Formula; Case; Functional; Remark; Result
unpassivated GaP(110) surface; "etch step *GaBr2 + Br2(g) → *GaBr2-Br + Br (on 1 P), where Br is shared with Ga (Br2 splitting its Br-Br bond; once the site has reacted with 2 Br2), cell area 1.25 nm²"; rev-vdW-DF2//r2SCAN+rVV10; "not checked against measurements; a barrierless path may exist; a higher saddle may lie on the way; a lower path may exist; the molecule first splits at other atoms; the saddle covers only a later part of the step"; "Ea from the start of the path 0.19 eV; barrier height relative to the separated reactants -2.62 eV"
Ta diffusion along the Σ7 (321)[-111] symmetric tilt grain boundary in fcc Rh; -; RPBE; the same calculation in r2SCAN missed its lab check; "Arrhenius activation energy for diffusion along [-111], including any point-defect formation term 1.77 eV; Arrhenius activation energy for diffusion along [1-45], including any point-defect formation term 1.88 eV; activation energy in the easiest direction minus the bulk value -1.69 eV; Qgb,min − Q_bulk + E_seg -1.74 eV"
SiH3(NMe2) adsorbed on GaAs(110), with one OH on each top Ga and one H on each top As; intact molecule, surface coverage 0.74 nm^-2; r2SCAN+rVV10; "the surface is metastable, as it has a lower form; a bond of the surface opens"; "shortest bond length between an N atom of the adsorbate and an Ga atom of the surface 2.00 Å; shortest bond length between an Si atom of the adsorbate and an O atom of the surface 1.86 Å; largest Si-N bond length change, adsorbed minus free molecule 0.240 Å; largest C-N bond length change, adsorbed minus free molecule 0.027 Å; largest Si-H bond length change, adsorbed minus free molecule -0.011 Å"
glassy La2Si2O7; reaction La-O + NH3 → La-NH2 + H-O of one molecule with one La-O bond, transition state at one 2.36 Å bond chosen for its low TS energy, attacked La coordinated by 7 O, leaving O by 3 La at 109° and 110° to that bond; r2SCAN+rVV10; "a learned potential made the glass; other bonds change too; the attacked bond doesn't fully break"; "net Bader charge of the lanthanum atom under attack 2.19 e; atoms-in-molecules (AIM) net charge of the leaving oxygen -1.33 e; Bader charge q of the N from the incoming molecule -1.46 e; atoms-in-molecules (AIM) net charge of the transferred hydrogen 0.53 e"